Calculated properties

monoclinic BaCd2I6 (space group #13); a learned potential, harmonic, on a structure that the potential relaxed and DFT didn't; lowest Γ-point optical phonon frequency from a machine-learned potential (negative if imaginary): 9 cm^-1; ML-potential frequency of the top Gamma-point phonon excluding the LO shift: 178 cm^-1; MLIP-predicted frequency of the softest cell-doubling mode (negative for an unstable mode): 9 cm^-1; MLIP minimum phonon frequency ω_min (negative if imaginary, otherwise 0): 0 cm^-1; highest phonon frequency from a machine-learned interatomic potential: 184 cm^-1; average phonon frequency from a machine-learning interatomic potential: 78 cm^-1
GdReH9 (space group P-6m2), element: H; a learned potential, harmonic, on a structure that the potential relaxed and DFT didn't; lowest Γ-point optical phonon frequency from a machine-learned potential (negative if imaginary): 93 cm^-1; ML-potential frequency of the top Gamma-point phonon excluding the LO shift: 2142 cm^-1; MLIP-predicted frequency of the softest cell-doubling mode (negative for an unstable mode): 56 cm^-1; MLIP minimum phonon frequency ω_min (negative if imaginary, otherwise 0): 0 cm^-1; highest phonon frequency from a machine-learned interatomic potential: 2142 cm^-1; average phonon frequency from a machine-learning interatomic potential: 955 cm^-1
orthorhombic KTaB2O6 (space group #26); a learned potential, harmonic, on a structure that the potential relaxed and DFT didn't; lowest Γ-point optical phonon frequency from a machine-learned potential (negative if imaginary): -87 cm^-1; ML-potential frequency of the top Gamma-point phonon excluding the LO shift: 1550 cm^-1; MLIP-predicted frequency of the softest cell-doubling mode (negative for an unstable mode): -94 cm^-1; MLIP minimum phonon frequency ω_min (negative if imaginary, otherwise 0): -94 cm^-1; highest phonon frequency from a machine-learned interatomic potential: 1552 cm^-1
CsBiF6 (space group Cmmm); a learned potential, harmonic, on a structure that the potential relaxed and DFT didn't; lowest Γ-point optical phonon frequency from a machine-learned potential (negative if imaginary): -43 cm^-1; ML-potential frequency of the top Gamma-point phonon excluding the LO shift: 604 cm^-1; MLIP-predicted frequency of the softest cell-doubling mode (negative for an unstable mode): -51 cm^-1; MLIP minimum phonon frequency ω_min (negative if imaginary, otherwise 0): -51 cm^-1; highest phonon frequency from a machine-learned interatomic potential: 625 cm^-1
monoclinic Rb2Te9 (space group #5); a learned potential, harmonic, on a structure that the potential relaxed and DFT didn't; lowest Γ-point optical phonon frequency from a machine-learned potential (negative if imaginary): 22 cm^-1; ML-potential frequency of the top Gamma-point phonon excluding the LO shift: 157 cm^-1; MLIP-predicted frequency of the softest cell-doubling mode (negative for an unstable mode): 11 cm^-1; MLIP minimum phonon frequency ω_min (negative if imaginary, otherwise 0): 0 cm^-1; highest phonon frequency from a machine-learned interatomic potential: 167 cm^-1; average phonon frequency from a machine-learning interatomic potential: 82 cm^-1
KNaSrS2O8 (space group R3); a learned potential, harmonic, on a structure that the potential relaxed and DFT didn't; lowest Γ-point optical phonon frequency from a machine-learned potential (negative if imaginary): 29 cm^-1; ML-potential frequency of the top Gamma-point phonon excluding the LO shift: 1170 cm^-1; MLIP-predicted frequency of the softest cell-doubling mode (negative for an unstable mode): -27 cm^-1; MLIP minimum phonon frequency ω_min (negative if imaginary, otherwise 0): -27 cm^-1; highest phonon frequency from a machine-learned interatomic potential: 1223 cm^-1
Pb2SnF6 (space group Pcca); a learned potential, harmonic, on a structure that the potential relaxed and DFT didn't; lowest Γ-point optical phonon frequency from a machine-learned potential (negative if imaginary): -67 cm^-1; ML-potential frequency of the top Gamma-point phonon excluding the LO shift: 457 cm^-1; MLIP-predicted frequency of the softest cell-doubling mode (negative for an unstable mode): -67 cm^-1; MLIP minimum phonon frequency ω_min (negative if imaginary, otherwise 0): -67 cm^-1; highest phonon frequency from a machine-learned interatomic potential: 475 cm^-1
trigonal SrZn2Sb2 (space group #164), element: Sr; a learned potential, harmonic, on a structure that the potential relaxed and DFT didn't; lowest Γ-point optical phonon frequency from a machine-learned potential (negative if imaginary): 48 cm^-1; ML-potential frequency of the top Gamma-point phonon excluding the LO shift: 175 cm^-1; MLIP-predicted frequency of the softest cell-doubling mode (negative for an unstable mode): 16 cm^-1; MLIP minimum phonon frequency ω_min (negative if imaginary, otherwise 0): 0 cm^-1; highest phonon frequency from a machine-learned interatomic potential: 191 cm^-1; average phonon frequency from a machine-learning interatomic potential: 117 cm^-1
Re6CuSn3As11 (space group R3m), element: Sn; a learned potential, harmonic, on a structure that the potential relaxed and DFT didn't; lowest Γ-point optical phonon frequency from a machine-learned potential (negative if imaginary): 44 cm^-1; ML-potential frequency of the top Gamma-point phonon excluding the LO shift: 300 cm^-1; MLIP-predicted frequency of the softest cell-doubling mode (negative for an unstable mode): 44 cm^-1; MLIP minimum phonon frequency ω_min (negative if imaginary, otherwise 0): 0 cm^-1; highest phonon frequency from a machine-learned interatomic potential: 300 cm^-1; average phonon frequency from a machine-learning interatomic potential: 175 cm^-1
orthorhombic RbBi2F7 (space group #65); PET-MAD, harmonic, on a structure that the potential relaxed and DFT didn't; lowest Γ-point optical phonon frequency from a machine-learned potential (negative if imaginary): -66 cm^-1; ML-potential frequency of the top Gamma-point phonon excluding the LO shift: 458 cm^-1; MLIP-predicted frequency of the softest cell-doubling mode (negative for an unstable mode): -69 cm^-1; MLIP minimum phonon frequency ω_min (negative if imaginary, otherwise 0): -69 cm^-1; highest phonon frequency from a machine-learned interatomic potential: 507 cm^-1
monoclinic ScMoO4 (space group #12); a learned potential, harmonic, on a structure that the potential relaxed and DFT didn't; lowest Γ-point optical phonon frequency from a machine-learned potential (negative if imaginary): 55 cm^-1; ML-potential frequency of the top Gamma-point phonon excluding the LO shift: 850 cm^-1; MLIP-predicted frequency of the softest cell-doubling mode (negative for an unstable mode): 26 cm^-1; MLIP minimum phonon frequency ω_min (negative if imaginary, otherwise 0): 0 cm^-1; highest phonon frequency from a machine-learned interatomic potential: 892 cm^-1; average phonon frequency from a machine-learning interatomic potential: 390 cm^-1
tetragonal CsNb2O5H (space group #109); a learned potential, harmonic, on a structure that the potential relaxed and DFT didn't; lowest Γ-point optical phonon frequency from a machine-learned potential (negative if imaginary): 42 cm^-1; ML-potential frequency of the top Gamma-point phonon excluding the LO shift: 1465 cm^-1; MLIP-predicted frequency of the softest cell-doubling mode (negative for an unstable mode): 34 cm^-1; MLIP minimum phonon frequency ω_min (negative if imaginary, otherwise 0): 0 cm^-1; highest phonon frequency from a machine-learned interatomic potential: 1545 cm^-1; average phonon frequency from a machine-learning interatomic potential: 415 cm^-1
tetragonal TiReOsSb (space group #129), element: Sb; a learned potential, harmonic, on a structure that the potential relaxed and DFT didn't; lowest Γ-point optical phonon frequency from a machine-learned potential (negative if imaginary): 102 cm^-1; ML-potential frequency of the top Gamma-point phonon excluding the LO shift: 313 cm^-1; MLIP-predicted frequency of the softest cell-doubling mode (negative for an unstable mode): 73 cm^-1; MLIP minimum phonon frequency ω_min (negative if imaginary, otherwise 0): 0 cm^-1; highest phonon frequency from a machine-learned interatomic potential: 315 cm^-1; average phonon frequency from a machine-learning interatomic potential: 176 cm^-1
hexagonal Ba3SnO (space group #176), element: Ba; PET-OMAD, harmonic, on a structure that the potential relaxed and DFT didn't; lowest Γ-point optical phonon frequency from a machine-learned potential (negative if imaginary): 36 cm^-1; ML-potential frequency of the top Gamma-point phonon excluding the LO shift: 337 cm^-1; MLIP-predicted frequency of the softest cell-doubling mode (negative for an unstable mode): 18 cm^-1; MLIP minimum phonon frequency ω_min (negative if imaginary, otherwise 0): 0 cm^-1; highest phonon frequency from a machine-learned interatomic potential: 340 cm^-1; average phonon frequency from a machine-learning interatomic potential: 106 cm^-1
Zr2Te3Br (space group P3m1); PET-MAD, harmonic (on a structure that the potential relaxed and DFT didn't); lowest Γ-point optical phonon frequency from a machine-learned potential (negative if imaginary): 17 cm^-1; ML-potential frequency of the top Gamma-point phonon excluding the LO shift: 241 cm^-1; MLIP-predicted frequency of the softest cell-doubling mode (negative for an unstable mode): -47 cm^-1; MLIP minimum phonon frequency ω_min (negative if imaginary, otherwise 0): -47 cm^-1; highest phonon frequency from a machine-learned interatomic potential: 241 cm^-1
orthorhombic Pb3Cl2F4 (space group #38); a learned potential, harmonic, on a structure that the potential relaxed and DFT didn't; lowest Γ-point optical phonon frequency from a machine-learned potential (negative if imaginary): -42 cm^-1; ML-potential frequency of the top Gamma-point phonon excluding the LO shift: 337 cm^-1; MLIP-predicted frequency of the softest cell-doubling mode (negative for an unstable mode): -49 cm^-1; MLIP minimum phonon frequency ω_min (negative if imaginary, otherwise 0): -49 cm^-1; highest phonon frequency from a machine-learned interatomic potential: 379 cm^-1